Zr₂Te [P6₃/mmc] was studied in hybrid DFT (HSE06), where its cell volume per atom equals 24.1 Å³ per atom.
Within mBEEF, CdTiN2 [I41/amd] (remark: doubtful: the gap is so narrow that the bands may be inverted) is found to have an electron effective mass of 0.78 mₑ.
Mg6Cd2Zn4Te3S9 [Pm] was studied in PET-OMat-S (machine-learned potential), where its cell volume per atom equals 25.1 Å³ per atom.
Within MACE-MPA-0+D3(BJ) (machine-learned potential), Mg₂Hg₂STe₃ [P3m1] is found to have a GH of 12.99 GPa, a VRH-averaged elastic modulus E of 35.25 GPa, a single-crystal elastic constant C11 of 61.06 GPa, a single-crystal elastic constant C12 of 36.69 GPa, a single-crystal elastic constant C13 of 27.27 GPa and a single-crystal elastic constant C33 of 64.56 GPa.
Within rev-vdW-DF2, Sr₂MgBr₆ [C2/m] (remark: without LO-TO splitting) is found to have a top zone-centre optical mode of 330 1/cm.
Within DFT (PBEsol), Mn₄CuC₂As [P6̄m2] (remark: without LO-TO splitting) is found to have a top zone-centre optical mode of 645 1/cm.
GaBNSb [P3m1] (on the lattice of AlBNSb) was studied in r2SCAN+rVV10, where its density of electronic states g(E) within roughly 0.4 eV on either side of the Fermi level equals 0.140 states/eV per atom.
Nb5Pb [Cmmm] (+0.5% biaxial strain in the (010) plane) was studied in DFT (PBEsol), where its density of electronic states g(E) within roughly 0.2 eV on either side of the Fermi level equals 0.844 states/eV per atom, its strain-induced change in total energy equals 0.734 meV per atom and its half-trace of the in-plane stress tensor (compression negative) equals 1.194 GPa.